Simulation summary

r2SCAN+D3(BJ)-ATM+SOC run on Zr5Ge3 (P63/mcm, No. 193), Sn_Ge, site fraction 1/12 finished: N(E) within ~0.4 eV of EF = 0.507 states/eV per atom
r2SCAN+rVV10 run on L21 FeCo2Ge, Ga_Fe, site fraction 1/8 finished: N(E) within ~0.4 eV of EF = 0.204 states/eV per atom, spin polarization ratio near the Fermi energy = 48.55 %, net magnetic moment of the simulation cell (spin only) = 43 Bohr magnetons, largest atomic spin magnetic moment = 3.116 Bohr magnetons
DFT-r2SCAN run on MgRu2B2 (P4/mbm), Co substituting for Ru, 1 in 12 finished: N(E) within ~0.4 eV of EF = 0.349 states/eV per atom
DFT-HSE06 run on Ta5W2 (R-3m, No. 166), W_Ta⁰ (next to 7 Ta and 1 W), 28-atom supercell finished: N(E) within ~0.4 eV of EF = 0.717 states/eV per atom
GAM run on TaWMoP3 (R3, No. 146), Zr_Ta, site fraction 1/4 finished: N(E) within ~0.4 eV of EF = 0.424 states/eV per atom
DFT-PBEsol run on CaAgZn4 (F-43m, No. 216), Sc_Ca, site fraction 1/4 finished: N(E) within ~0.4 eV of EF = 0.424 states/eV per atom
DFT-PBEsol run on NdCoSi3 (I4mm, No. 107), Gd_Nd, site fraction 1/5 finished: N(E) within ~0.4 eV of EF = 1.152 states/eV per atom, spin polarization ratio near the Fermi energy = 70.00 %, net magnetic moment of the simulation cell (spin only) = 19.87 Bohr magnetons, largest atomic spin magnetic moment = 6.898 Bohr magnetons
DFT-PBEsol run on TaNb7N4 (P3m1, No. 156), B_N (site 2 of 4), site fraction 1/16 finished: N(E) within ~0.4 eV of EF = 0.407 states/eV per atom
TM run on In2Se (P63/mmc, No. 194) (remark: doubtful) finished: N(E) within ~0.4 eV of EF = 0.300 states/eV per atom
HISS run on Nb5Si3 (P63/mcm), Sb substituting for Si, 1 in 12 finished: N(E) within ~0.4 eV of EF = 0.380 states/eV per atom
DFT-HSE06 run on Ca5Ge3O (Fmmm, No. 69) finished: N(E) within ~0.4 eV of EF = 0.430 states/eV per atom
DFT-HSE06 run on PtCuAl (P-3m1, No. 164), Pd_Pt, site fraction 1/12 finished: N(E) within ~0.4 eV of EF = 0.280 states/eV per atom
DFT-r2SCAN run on NiTi (Pnma, No. 62), Nb_Ti, site fraction 1/16 finished: N(E) within ~0.4 eV of EF = 0.891 states/eV per atom
LDA (VWN) run on ScNi5 (P6/mmm, No. 191), Mn_Ni (6-fold site), x_Mn = 10% finished: N(E) within ~0.4 eV of EF = 1.141 states/eV per atom, spin polarization ratio near the Fermi energy = -10.05 %, net magnetic moment of the simulation cell (spin only) = 4.17 Bohr magnetons, largest atomic spin magnetic moment = 2.625 Bohr magnetons
DFT-r2SCAN run on ScCu6Si2 (P4/mmm), neutral Si-on-Cu antisite (12-fold site), 36-atom cell finished: N(E) within ~0.4 eV of EF = 0.309 states/eV per atom
DFT-r2SCAN run on Ti4WC4N (R-3m, No. 166), O_N, site fraction 1/4 finished: N(E) within ~0.4 eV of EF = 0.330 states/eV per atom